Calculated properties

At the PET-OMat-S (machine-learned potential) level, Co3Ni4Al7 (space group P4mm) shows a ΔEf of -0.63 eV atom⁻¹.

At the PET-MAD-S 1.6 (machine-learned potential) level, triclinic Y2P2TeSe (space group P-1) shows a transverse wave speed cT in a polycrystalline solid of 2.607 km/s and a Debye temperature (elastic) of 303.5 K.

According to r2SCAN meta-GGA, the point defect As(Ge) in monoclinic Sr3Ga2GeSi (space group C2) (1 out of 5) has a mean density of states in a window of roughly ±0.4 eV centred on EF of 0.295 states/eV per atom.

At the HSE06 hybrid DFT level, the (11-20) surface of MgCd3S2Se2 (space group R3m) (4.2 Å film) shows a calculated Eg of 3.20 eV.

According to HSE06+D3(BJ), a 2D form of monoclinic HfZrV2Se8 (hafnium zirconium vanadium selenide) (space group C2/m) (2L) (remark: doubtful: this k-mesh is coarse for a metal) has a WF of 6.09 eV.

According to optB88-vdW, the point defect Zr(Ca) in orthorhombic CaIr2Sn2 intermetallic (space group Cmme) (1 out of 6) (remark: doubtful: it includes the strain energy of another functional's geometry) has an energy of substitution of 0.88 eV.

At the DFT (PBEsol) level, the point defect Se(Br) in a sheet of Sc2O2ClBr (1 out of 4) (remark: doubtful) shows an electron affinity of 6.75 eV.

At the r2SCAN meta-GGA level, a 2D form of monoclinic WReS4 (tungsten rhenium sulfide) (space group Cm) (layer count 1) shows a calculated Eg of 0.00 eV.